At the r2SCAN meta-GGA level, orthorhombic Ir3Ni3Ta2 (Pmmm) shows an electric field gradient (EFG) Vzz at tantalum nuclei of 5.84 ×10²¹ V/m², a (Vxx − Vyy)/Vzz at the Ta site of 0.84, a Ta quadrupolar coupling constant CQ (absolute value) of 448 MHz and a highest pure quadrupole resonance frequency of tantalum of 88.7 MHz. According to r2SCAN+rVV10, triclinic C16H16N2OS (P-1) has an electric field gradient (EFG) Vzz at oxygen nuclei of -15.0 ×10²¹ V/m², a (Vxx − Vyy)/Vzz at the O site of 0.16, an O quadrupolar coupling constant CQ (absolute value) of 9.27 MHz, a highest pure quadrupole resonance frequency of oxygen of 2.77 MHz, an electric field gradient (EFG) Vzz at sulfur nuclei of 20.3 ×10²¹ V/m² and a (Vxx − Vyy)/Vzz at the S site of 0.94. At the r2SCAN+rVV10 level, RbTlTcCl6 (P-31c) shows an electric field gradient (EFG) Vzz at technetium nuclei of 0.29 ×10²¹ V/m², a (Vxx − Vyy)/Vzz at the Tc site of 0.00, a Tc quadrupolar coupling constant CQ (absolute value) of 0.907 MHz, a highest pure quadrupole resonance frequency of technetium of 0.151 MHz, an electric field gradient (EFG) Vzz at chlorine nuclei of 15.4 ×10²¹ V/m² and a (Vxx − Vyy)/Vzz at the Cl site of 0.15. According to r2SCAN+rVV10, trigonal Bi4PbTe7 (P-3m1) has an electric field gradient (EFG) Vzz at lead nuclei of -0.40 ×10²¹ V/m² and a (Vxx − Vyy)/Vzz at the Pb site of 0.00. According to r2SCAN meta-GGA, rhombohedral Ga4CdAs4S (R3m) has an electric field gradient (EFG) Vzz at cadmium nuclei of -8.76 ×10²¹ V/m², a (Vxx − Vyy)/Vzz at the Cd site of 0.00, an electric field gradient (EFG) Vzz at sulfur nuclei of 5.86 ×10²¹ V/m², a (Vxx − Vyy)/Vzz at the S site of 0.00, a S quadrupolar coupling constant CQ (absolute value) of 9.84 MHz and a highest pure quadrupole resonance frequency of sulfur of 4.92 MHz. According to r2SCAN meta-GGA, monoclinic AgMgSe2O6 (C2/m) has an electric field gradient (EFG) Vzz at selenium nuclei of -34.3 ×10²¹ V/m² and a (Vxx − Vyy)/Vzz at the Se site of 0.18. According to r2SCAN meta-GGA, orthorhombic TiZrCuSe4 (Imma) has an electric field gradient (EFG) Vzz at copper nuclei of -1.11 ×10²¹ V/m², a (Vxx − Vyy)/Vzz at the Cu site of 0.81, a Cu quadrupolar coupling constant CQ (absolute value) of 5.88 MHz, a highest pure quadrupole resonance frequency of copper of 3.25 MHz, an electric field gradient (EFG) Vzz at zirconium nuclei of 1.96 ×10²¹ V/m² and a (Vxx − Vyy)/Vzz at the Zr site of 0.31. According to r2SCAN meta-GGA, tetragonal GaRh4Sc5 (P4/mmm) has an electric field gradient (EFG) Vzz at gallium nuclei of -0.62 ×10²¹ V/m², a (Vxx − Vyy)/Vzz at the Ga site of 0.00, a Ga quadrupolar coupling constant CQ (absolute value) of 2.58 MHz and a highest pure quadrupole resonance frequency of gallium of 1.29 MHz. According to r2SCAN meta-GGA, orthorhombic Zr6O2N (Pnnm) has an electric field gradient (EFG) Vzz at oxygen nuclei of -0.93 ×10²¹ V/m², a (Vxx − Vyy)/Vzz at the O site of 0.14, an O quadrupolar coupling constant CQ (absolute value) of 0.574 MHz, a highest pure quadrupole resonance frequency of oxygen of 0.171 MHz, an electric field gradient (EFG) Vzz at nitrogen nuclei of -0.64 ×10²¹ V/m² and a (Vxx − Vyy)/Vzz at the N site of 0.52. At the r2SCAN+rVV10 level, CsAgZn2Cl6 (C2/c) shows an electric field gradient (EFG) Vzz at cesium nuclei of 4.42 ×10²¹ V/m², a (Vxx − Vyy)/Vzz at the Cs site of 0.78, a Cs quadrupolar coupling constant CQ (absolute value) of 0.367 MHz, a highest pure quadrupole resonance frequency of cesium of 0.073 MHz, an electric field gradient (EFG) Vzz at silver nuclei of -2.85 ×10²¹ V/m² and a (Vxx − Vyy)/Vzz at the Ag site of 0.21. At the r2SCAN+U level, monoclinic V3NbMn2O12 (Pm) shows an electric field gradient (EFG) Vzz at niobium nuclei of 8.32 ×10²¹ V/m², a (Vxx − Vyy)/Vzz at the Nb site of 0.19, a Nb quadrupolar coupling constant CQ (absolute value) of 64.4 MHz and a highest pure quadrupole resonance frequency of niobium of 10.7 MHz. At the r2SCAN meta-GGA level, trigonal Sr3P2O2S6 (P-3m1) shows an electric field gradient (EFG) Vzz at sulfur nuclei of 16.2 ×10²¹ V/m², a (Vxx − Vyy)/Vzz at the S site of 0.03, a S quadrupolar coupling constant CQ (absolute value) of 27.1 MHz and a highest pure quadrupole resonance frequency of sulfur of 13.6 MHz.